{"formula": "I-4 Ni3P (100) on a Pbcn Rh2S3 (100) substrate", "xc": "r²SCAN+rVV10", "remark": "this method failed a lab check: work of separation", "interfacial work of separation [J m⁻²]": 2.25}
{"formula": "P63/mmc Ti (0001) on a P63/mmc Pt2Si3 (0001) substrate", "xc": "r²SCAN+rVV10", "interfacial work of separation [J m⁻²]": 4.40, "shortest interatomic distance across the interface [angstrom]": 2.48, "Φ(Ti) − Φ(Pt2Si3) [eV]": 0.25}
{"formula": "Fm-3m CoO (100) on a F-43m BN (110) substrate", "xc": "r²SCAN+rVV10", "interfacial work of separation [J m⁻²]": 1.06, "shortest interatomic distance across the interface [angstrom]": 1.46, "dipole potential step across the interface [eV]": -0.88}
{"formula": "Cc Cu2GeSe3 (010) on a Fd-3m La2Hf2O7 (110) substrate", "xc": "r²SCAN+rVV10", "interfacial work of separation [J m⁻²]": 0.82, "shortest interatomic distance across the interface [angstrom]": 1.80, "dipole potential step across the interface [eV]": 1.06}
{"formula": "Pnnm Zr2Se (010) on a P21/m MoTe2 (001) substrate", "xc": "r²SCAN+rVV10", "interfacial work of separation [J m⁻²]": 1.54, "shortest interatomic distance across the interface [angstrom]": 2.91, "Φ(Zr2Se) − Φ(MoTe2) [eV]": -0.93}
{"formula": "Fm-3m Au (110) on a P21/c Ba3As14 (010) substrate", "xc": "r²SCAN+rVV10", "remark": "this method failed a lab check: work of separation", "interfacial work of separation [J m⁻²]": 1.11}
{"formula": "I-42d ZnSnSb2 (110) on a F-43m BN (110) substrate", "xc": "r²SCAN+rVV10", "interfacial work of separation [J m⁻²]": 0.24, "shortest interatomic distance across the interface [angstrom]": 2.18, "dipole potential step across the interface [eV]": -0.52}
{"formula": "P4/mmm TiAl(110) on P-6m2 TaN(10-10)", "xc": "r²SCAN+rVV10", "interfacial work of separation [J m⁻²]": 3.66, "shortest interatomic distance across the interface [angstrom]": 1.91, "Φ(TiAl) − Φ(TaN) [eV]": -1.36}